Formula, Symmetry, System, Functional, Remark, Result
theta-aluminum oxide, C2/m, "F_O–N_O, lowest formation energy configuration for each q", r²SCAN, the supercell may bias an open shell's anisotropy; not checked against measurements, "slope of the formation energy with tensile biaxial strain in the (001) plane (charge +1, Fermi level at the valence band top) -111 meV/%; slope of the formation energy with tensile strain under uniaxial stress along [100] (charge +1, Fermi level at the valence band top) -18 meV/%"
IGZO, P2/m, "Hf_In–V_Ga, cation-ordered cell, minimum-energy defect configuration for every charge state", DD-r2SCAN, the supercell may bias an open shell's anisotropy; not checked against measurements, "slope of the formation energy with tensile biaxial strain in the (001) plane (charge -1, Fermi level at the valence band top) -144 meV/%; slope of the formation energy with tensile strain under uniaxial stress along [100] (charge -1, Fermi level at the valence band top) -19 meV/%"
beta-Ga2O3, -, "Tc at the Ga position, lowest formation energy configuration for each q", DD-r2SCAN, the supercell may bias an open shell's anisotropy; not checked against measurements, "slope of the formation energy with tensile biaxial strain in the (001) plane (charge +2, Fermi level at the valence band top) -28 meV/%; slope of the formation energy with tensile strain under uniaxial stress along [100] (charge +2, Fermi level at the valence band top) 17 meV/%"
monoclinic HfO2, P21/c, "Tc on Hf's site, in its lowest form at each charge", DD-r2SCAN, the supercell may bias an open shell's anisotropy; not checked against measurements, "slope of the formation energy with tensile biaxial strain in the (001) plane (charge +1, Fermi level at the valence band top) 114 meV/%; slope of the formation energy with tensile strain under uniaxial stress along [100] (charge +1, Fermi level at the valence band top) 66 meV/%"
β-silicon nitride, -, "Os_Si, lowest formation energy configuration for each q", r²SCAN, the supercell may bias an open shell's anisotropy; not checked against measurements, "slope of the formation energy with tensile biaxial strain in the (001) plane (charge -1, Fermi level at the valence band top) -191 meV/%; slope of the formation energy with tensile strain under uniaxial stress along [100] (charge -1, Fermi level at the valence band top, minimum over orientations) -200 meV/%; slope of the formation energy with tensile strain under uniaxial stress along [100] (charge -1, Fermi level at the valence band top, maximum over orientations) 21 meV/%"
rutile stannic oxide, -, "Al_Sn–F_O, lowest formation energy configuration for each q", HSE06, the supercell may bias an open shell's anisotropy; not checked against measurements, "slope of the formation energy with tensile biaxial strain in the (001) plane (charge +1, Fermi level at the valence band top) 71 meV/%; slope of the formation energy with tensile strain under uniaxial stress along [100] (charge +1, Fermi level at the valence band top) 15 meV/%"
ordered Hf0.5Zr0.5O2, Pc, "Ti_Hf–H_i, ordered phase of the alloy, minimum-energy defect configuration at each q", r²SCAN, the supercell may bias an open shell's anisotropy; not checked against measurements, slope of the formation energy with tensile biaxial strain in the (001) plane (charge 0) 27 meV/%; slope of the formation energy with tensile strain under uniaxial stress along [100] (charge 0) 9 meV/%
tetragonal germania, -, "Zn_Ge, lowest formation energy configuration for each q", DD-r2SCAN, the supercell may bias an open shell's anisotropy; not checked against measurements, slope of the formation energy with tensile biaxial strain in the (001) plane (charge 0) -184 meV/%; slope of the formation energy with tensile strain under uniaxial stress along [100] (charge 0) -48 meV/%
α-quartz silicon dioxide, P3221, "Si_i, lowest formation energy configuration for each q", HSE06, a doubtful state; depends on the cell's size; not checked against measurements, "slope of the formation energy with tensile biaxial strain in the (001) plane (charge +4, Fermi level at the valence band top) -5 meV/%; slope of the formation energy with tensile strain under uniaxial stress along [100] (charge +4, Fermi level at the valence band top, minimum over orientations) -18 meV/%; slope of the formation energy with tensile strain under uniaxial stress along [100] (charge +4, Fermi level at the valence band top, maximum over orientations) 26 meV/%"